Computed values

Al2 B2 Ga1 N5 (I-4m2); PET-OMAD-S+D3(BJ) (machine-learned potential); lowest optical phonon at the zone centre (negative if imaginary) 159.9 cm⁻¹